crystal  space group  system  functional  remark  result
B2 ScCo  -  Ti_Sc, 1 in every 16 substituted  r2SCAN+rVV10  doubtful: the moment doesn't fit the electron count, so bands are partly filled on this k-mesh  net spin magnetic moment per cell 4.111 Bohr magnetons; largest local magnetic moment (spin contribution) 1.052 Bohr magnetons
Nb1 Ru6 Ta2 Ti3  #99  neutral V_Ta (next to 8 Ru, 4 Ta and 2 Ti), 24-atom simulation cell, with respect to the elemental phases  DFT-HSE06  doubtful: it includes the strain energy of another functional's geometry  defect formation energy 1.16 eV
Au1 Pt3 Sb8  #148  Sn_Sb (next to 1 Au, 2 Pt and 1 Sb), 1 in every 16 substituted  r2SCAN+SOC  doubtful: it includes the strain energy of another functional's geometry  ΔE_sub -0.13 eV
Au3 Cd5  #15  -  DFT-PBEsol  -  mean density of states in a window of roughly ±0.4 eV centred on EF 0.213 states/eV per atom
(100)-oriented Cs1 Ga1 H4 surface  #62  film thickness 4.9 Å  HISS+SOC  -  conduction band minimum below the vacuum level 1.09 eV
Pt3Ga  I4/mcm  (101) surface, 9.0 Å film  DFT-r2SCAN  -  mean density of states in a window of roughly ±0.2 eV centred on EF 0.669 states/eV per atom
La1 Ru2 Sb2  #67  -  DFT-r2SCAN  -  cell parameter a 6.460 Å; cell length b 6.463 Å; cell parameter along the c axis 10.37 Å
Zr2NbIn  -  (110) film, about 12 Å thick, with Al for the outermost In  DFT-HSE06  -  computed E_gap 0.00 eV